Task: estimate the rev-vdW-DF2 result for HCOOH on CO/Rh(211) at a precoverage of 9.4 CO/nm² (slab cell with a surface area of 1.07 nm²).
Answer: total net Bader charge summed over the adsorbate atoms 0.08 e, adsorbate-induced work function change -0.29 eV and wavenumber of the stiffest harmonic adsorbate mode 3327 1/cm

Task: estimate the r²SCAN on r²SCAN+rVV10 geometries result for reacted SiMe3Cl (split into C3H9Si (on Cu and O) and Cl (on Cu)) on bare Cu2O(111) surface (coverage 0.81 × 10¹⁴ cm⁻²) (remark: another termination may be more stable; the surface is metastable, as it has a lower form; includes a rearrangement of the slab; other products may be lower).
Answer: ΔE_vac (adsorbate-covered minus adsorbate-free surface) -0.51 eV

Task: estimate the HSE result for P on O's site in alpha-Ga2O3 (space group R-3c) (charge +5, P relaxed off the site, like an interstitial beside a vacancy).
Answer: smallest eigenvalue of the on-site force-constant matrix of P 6.0 eV/Å², on-site force constant of P along the intermediate principal axis 38.4 eV/Å² and largest eigenvalue of the on-site force-constant matrix of P 53.9 eV/Å²

Task: estimate the r²SCAN+rVV10 result for 6-atom iron cluster on the (111) surface of silver (most stable flat-lying geometry).
Answer: shortest Fe-Fe distance in the cluster 2.26 Å, closest contact with a surface Ag atom 2.57 Å, Q_Bader of the cluster 1.10 e, Hirshfeld net spin population N↑ − N↓ of the cluster 19.5 Bohr magnetons and cluster adhesion energy referenced to the unrelaxed gas-phase cluster in its supported shape (positive means bound) 8.31 eV

Task: estimate the r²SCAN result for an In atom (bonded to 5 O; to 6 O without the defect; 2.87 Å from the defect) at interstitial H (charge +1; as a hydroxyl; nearest metals Ga at 2.3 Å, In at 2.5 Å, Ga at 2.8 Å, In at 2.9 Å and Zn at 3.0 Å) in a-InGaZnO (In:Ga:Zn = 5:1:3) (remark: not checked against measurements; a learned potential made the glass; includes a lasting rearrangement of the glass; without the cell's charged background, about 0.2 eV higher per unit of positive charge; with the core hole its sign may differ).
Answer: initial-state contribution to the In 1s binding energy shift from the average over In atoms in the defect-free film -0.18 eV and initial-state In 1s core-level binding energy shift relative to the same atom in the defect-free structure -0.33 eV

Task: estimate the DD-RSH-CAM result for Ce on the In site (CeIn) in ordered In0.25Al0.75P (space group P-43m) (alloy with ordered site occupancies) (remark: less sure for a partly filled d or f shell; a charge may not be stable; not checked against measurements).
Answer: donor level (+1/0) above Ev 0.07 eV and donor level (+1/0) below Ec 2.48 eV

Q: What does PW6B95-D3(BJ)//ωB97X-D3(BJ) give for the reactant complex of the gas-phase ligand exchange RhCl3 + SiH2Cl2 → RhHCl2 + SiHCl3 (singlet) (remark: not checked against measurements; a ground state's spin is unsure)?
A: The ΔH_298 with respect to the isolated reactants is -68.0 kJ/mol.

Task: estimate the ωB97X-D3(BJ) result for the activated complex through which TaBr5 and GeH4 exchange ligands in the gas phase to form TaHBr4 and GeH3Br (reaction path with 2S+1 = 1).
Answer: interatomic distance R(Ta-Br) of the cleaving bond 2.66 Å, bond order (Mayer) of the Ta–Br bond undergoing cleavage 0.65, interatomic distance R(Ge-H) of the cleaving bond 1.82 Å, bond order (Mayer) of the Ge–H bond undergoing cleavage 0.32, incipient Ta–H bond distance 1.82 Å and MBO of the forming Ta–H bond 0.55

Task: estimate the HSE06 on r²SCAN geometries result for rutile GeO2 (P42/mnm) with Mo/(Mo+Ge) = 6.25% (2.2×10²¹ cm⁻³) (periodic dopants in charge state q = 0, undoped lattice parameters from r2SCAN, w/o SOC) (remark: not checked against measurements).
Answer: first moment of the majority-spin Mo d-derived conduction-band level, measured from the VBM 4.16 eV, Ed,min − EV for the majority-spin Mo d level in the conduction band 4.15 eV, majority-spin Mo d CB resonance, upper edge above Ev 4.19 eV, occupation of the Mo d level in the conduction band in the majority-spin channel 0.0 % and share on Mo of the majority-spin Mo d level in the conduction band 79 %

Q: What does r²SCAN-D4//ωB97X-D3(BJ) give for the gas-phase dissociative electron attachment e⁻ + TeH(OtBu) → TeH⁻ + OtBu (remark: not checked against measurements)?
A: The thermochemical reaction threshold ΔE(0 K) is -0.07 eV.

Q: What does HSE06 at r²SCAN's lattice give for a pair made of a C-on-Si antisite and a C-on-Si antisite (CSi–CSi) in 4H-SiC (4H polytype, charge +1, C1 symmetry, local vibrational mode: the 2nd highest of 5) (remark: may lie within the host's longitudinal optical band)?
A: The harmonic frequency ω is 1024 1/cm.

Task: estimate the RPBE result for a single adatom of Mo on Co(0001) with one quarter of its top-layer sites taken by Ag (remark: not checked against measurements; functionals disagree on its spin; the added element's arrangement is assumed).
Answer: exchange-mechanism migration barrier of the adatom at the surface 1.237 eV

Task: estimate the HSE result for interstitial Pt in rhombohedral Bi2Se3 (space group R-3m) (remark: a lower state may be missing; a further charge may be stable; a charge may not be stable; this method missed its lab check).
Answer: q_max (stable charge states) 4 e

Q: What does r²SCAN+rVV10 give for the band of the antisymmetric Sn-N stretch of N bonded to two C and Sn (mixed with the skeletal bend at N bonded to two C and Sn; 2 modes per cell) at the reacting site after the step O-SiMe3* + Sn(NMe2)4 → O-Sn(NMe2)3* + SiMe3(NMe2) (earlier: SiMe3(NMe2) binds at O-H and loses NMe2 as HNMe2) on α-cristobalite SiO2(101) with 4.9 single silanols per nm² (1.6 nm² cell) (remark: the product may have lower forms)?
A: The ⟨d⟩ of the stretching bonds is 2.042 Å, the Cartesian interatomic force constant along the bond is 13.5 eV/Å² and the assigned motion's contribution to the vibrational band is 55 %.

Task: estimate the HSE06 ΔSCF on r²SCAN+rVV10 geometries result for a surface Hf atom (bonded to 5 O and F, and to Cl of the adsorbate; 3.4 Å below the adsorbate-free surface's top heavy atom) beside intact adsorbed TaCl5 on amorphous HfO2 with 6.7 F per nm² (coverage 0.84 per nm²) (remark: its lab check passed, but had no case like this; one small patch, and a learned potential made the glass; the surface is metastable, as it has a lower form; its calibration, in a metal, may not carry over; less sure for a transition metal in a compound).
Answer: Hf 4f7/2 BE (vs. E_vac of the adsorbate-free surface, one-point calibration to experiment) 22.45 eV

Task: estimate the HSE result for a pair made of Al on the Si site and B on the Si site (AlSi–BSi) in sinoite (Si2N2O) (Q = 0, S = 1, ~C1).
Answer: total aluminum spin population 0.00 electrons, total boron spin population -0.02 electrons, total nitrogen spin population 1.87 electrons, total oxygen spin population 0.15 electrons and total silicon spin population 0.00 electrons

Task: estimate the harmonic transition-state theory on RPBE//rev-vdW-DF2 result for the reaction NiCp2* → Ni(cyclo[CCHCHCHCH])(Cp)* + H* on Ni/Si-terminated NiSi(010) (axes b < a < c) (remark: may include a sideways shift of the top layer, which this method favours).
Answer: log10 of the rate constant of the forward reaction in s⁻¹ at 200 °C 2.6, log10 of the rate constant of the forward reaction in s⁻¹ at 300 °C 4.4, log10 of the rate constant of the forward reaction in s⁻¹ at 400 °C 5.7 and log10 of the reactive uptake coefficient per gas-surface collision at T = 300 °C -7.0

Task: estimate the rev-vdW-DF2 result for Rh in place of one Mo atom 4.6 Å below the Mo(100) surface.
Answer: Rh height above the topmost atoms of the clean surface -4.63 Å, Rh offset from the lattice site 0.03 Å, closest rhodium–molybdenum contact distance 2.75 Å, Bader charge on Rh -0.87 e and largest shift in a host atom's position 0.07 Å

Task: estimate the ωB97X-D3(BJ) result for the gas-phase abstraction Ir(acac)(CO)2 + F → Ir(CH3C(O)CHC(CH2)O)(CO)2 + HF (acac: acetylacetonate).
Answer: q_Hirshfeld(Ir) in product 1 0.09 e, d(F–H) of the new bond in the second product 0.93 Å, MBO of the newly formed F–H bond in product 2 0.97 and Hirshfeld atomic charge of F in the second reaction product -0.22 e

Q: What does RPBE on rescaled r²SCAN geometries give for interstitial O paired with W substituting for Al in CuAl2 (space group I4/mcm) (modelled in a 96-site supercell of the θ phase) (remark: not checked against measurements; the interaction reaches far, so further shells and periodic images may matter; only an order of magnitude, with no vibrational entropy)?
A: The log₁₀ K_pair at 100 °C (dilute-limit equilibrium ratio of pair concentration to the product of isolated-solute concentrations, all per host atom) is 3.3 and the log₁₀ K_pair at 400 °C (dilute-limit equilibrium ratio of pair concentration to the product of isolated-solute concentrations, all per host atom) is 2.2.

Q: What does HSE06 on r²SCAN geometries give for an O atom (bonded to 1 Ga and 3 Zn; 3.98 Å from the defect) at an O vacancy holding two H (charge 0; as two H on metals; the missing O was bonded to 2 Ga and 1 Zn; nearest metals Ga at 1.7 Å, Ga at 2.9 Å, Ga at 3.1 Å, Zn at 3.6 Å and Ga at 3.7 Å) in non-crystalline Ga-Zn oxide of metal composition Ga:Zn = 1:1 (remark: such values missed their lab check; a learned potential made the glass; includes a lasting rearrangement of the glass)?
A: The ¹⁷O quadrupole coupling constant (C_Q) is 3.09 MHz.

Task: estimate the r²SCAN+rVV10 result for the reaction La-O + H2 → La-H + H-O of one molecule with one La-O bond in amorphous-phase La2O3 (minimum from a search over such bonds) (remark: barely checked against measurements; a learned potential made the glass; probably about 0.2 eV too low, to judge by coupled cluster on molecules; the search is unsure in glasses with a metal; not counting bonds whose product is barely a minimum; the attacked bond doesn't fully break).
Answer: transition-state energy relative to the gas-phase molecule and pristine glass 0.11 eV

Task: estimate the r²SCAN ΔSCF result for a Zn atom (neighbours O at 1.88 and 1.98 Å; H at 1.53 Å; nearest metal Zn at 3.15 Å; 1.53 Å from the defect) at an O vacancy with one H 2.4 Å away (charge -1; as H on metal; the missing O was bonded to 1 Ga and 3 Zn; the metals nearest to the vacant site are Zn at 1.6 Å, Ga at 1.8 Å, Zn at 2.0 Å, Zn at 2.5 Å and Zn at 3.5 Å) in amorphous Ga-Zn oxide (Ga:Zn = 1:2) (remark: not checked against measurements; a learned potential made the glass; metals trap two of the electrons, and in HSE06 such forms are almost never as stable as charge +1; without the cell's charged background, about 0.2 eV higher per unit of positive charge).
Answer: Zn 2p XPS binding energy shift vs. the mean over Zn atoms in the defect-free film 0.17 eV

Q: What does rev-vdW-DF2//r²SCAN+rVV10 give for the reaction O-H* + SiCl4 → O-SiCl3* + HCl (first ligand exchange) on hydroxylated w-ZnO(0001) with 5.6 bridging OH nm⁻² (A_cell = 1.08 nm²) (remark: r2SCAN+rVV10 missed its lab check on barriers; other bonds change too; the polar slab has an unscreened field; the products lie above the transition state; the saddle covers only part of the step)?
A: The effective activation barrier E_eff (maximum height of any state above any preceding state, desorption included) is 1.25 eV.